Computed values

A (100) slab of BaAu2InSn (thickness ≈ 9 Å) was studied in GGA-PBEsol, where its work function equals 3.84 eV.
Within TM, a neutral Si vacancy (next to 6 Cu, 2 Hf and 1 Ti) in Hf2TiCu4Si4 [C2/m] (33-atom cell) is found to have a density of states within about 0.4 eV of the Fermi level of 0.469 states/eV per atom.
Ge_Bi in BiTeSe4 [P-1, No. 2] (1 of 6 replaced) was studied in LDA (remark: doubtful: it includes the strain energy of another functional's geometry), where its substitution energy equals 0.00 eV.
Within TASK, a (11-20) film of YHfP2 (about 8 Å thick (on the ordered crystal's own axes), with Lu for the outermost Y) is found to have a density of states within about 0.2 eV of the Fermi level of 0.331 states/eV per atom.
Within HSE06+D3(BJ), Se_i^{×} in W3MoS2Se6 [Cm, No. 8] (cell size N_atoms = 24) (remark: doubtful: the cells may differ in a second way, such as a distortion that only some of them made, so their differences needn't come from the stated change) is found to have a calculated widest gap near the Fermi level of 0.906 eV and a calculated gap between filled and empty levels of 0.906 eV.
Within vdW-DF3-opt1, La2AlGa [Cmcm] (remark: doubtful: it includes the strain energy of another functional's geometry) is found to have an energy of formation of -0.53 eV per atom.
Within HSE, Ga substituting for C in Cs2MgFeC6N6 [Fm-3m] (1 in 12) is found to have a calculated widest gap near the Fermi level of 2.430 eV, a calculated gap between filled and empty levels of 2.066 eV, a net spin moment of the cell of 1 μB and a largest spin moment on one atom of 0.620 μB.
Ni2PdSn4 [C2/m, No. 12] was studied in r2SCAN+rVV10, where its volume equals 18.8 Å³ per atom.
Within r2SCAN+rVV10, Fe_Ta (site 3 of 3) in alpha-pentatantalum trisilicide (10% Fe substitution) is found to have a density of states within about 0.4 eV of the Fermi level of 0.365 states/eV per atom, a spin polarisation near the Fermi level of 0.01 %, a net spin moment of the cell of 3.279 μB and a largest spin moment on one atom of 2.966 μB.
The (11-20) surface plane of ScHfN2 [R-3m, No. 166] (d_slab = 4.8 Å) was studied in r²SCAN, where its surface energy equals 3.26 J/m².
Within HSE12s, a (0001) slab of Sc6Sn2O (roughly 10 angstroms thick, using the ordered phase's crystallographic axes) is found to have a work function of 3.94 eV.
The (0001) surface of Au2AgZn4 [R-3m] (6.9 Å film) was studied in HSE12s, where its calculated band gap equals 0.00 eV.
Within PBEsol+DMFT, FeIr7 [Fm-3m, No. 225] is found to have a largest lasting moment of a d shell in the paramagnet of 1.477 μB and a largest instantaneous moment of a d shell of 2.256 μB.
The (11-20) surface of InGa2AlO6 [R-3] (10.3 Å film) was studied in LDA, where its ionization potential equals 7.68 eV.
Y2Sc2GeBiTe2 [P2/m, No. 10] was studied in HSE, where its volume equals 27.0 Å³ per atom.
Within MS-PBEl, Ga_Zn in LaPt2Zn2 [I4/mmm, No. 139] (25% Ga substitution) is found to have a density of states within about 0.4 eV of the Fermi level of 0.489 states/eV per atom.
The (100) surface plane of MnNbO4 [I-4m2, No. 119] (d_slab = 3.9 Å) was studied in AM05 (remark: doubtful: it includes the strain energy of another functional's geometry), where its surface energy equals 0.46 J/m².
Sc_Zr (3-fold site) in Zr3C2Sn MAX phase (1 of 18 replaced) was studied in HSE, where its density of states within about 0.4 eV of the Fermi level equals 0.208 states/eV per atom.
Within r2SCAN+D3(BJ)+SOC, Se_As^{×} in Sc8As3Te3Se [R-3m, No. 166] (30-atom supercell, referenced to the pure elements) (remark: doubtful: it includes the strain energy of another functional's geometry) is found to have a defect formation energy of -0.26 eV.
MgBeSe2 [Cm, No. 8] was studied in HISS (remark: doubtful), where its mean electron mass equals 0.41 electron masses.
V6FeIr [Pm-3, No. 200] was studied in r²SCAN, where its energy of formation equals -0.31 eV per atom.
Within GGA-PBEsol, Au_Ag in Ba3Ag2 [R-3, No. 148] (1 of 12 replaced) is found to have a substitution energy of -0.96 eV.
The (11-20) surface plane of Ga2BP3 [P3m1, No. 156] (d_slab = 3.6 Å) was studied in HSE, where its calculated band gap equals 2.54 eV.
O_F in LaInF6 [Fm-3m, No. 225] (1 of 24 replaced) was studied in WC (remark: doubtful: it includes the strain energy of another functional's geometry), where its substitution energy equals 4.09 eV.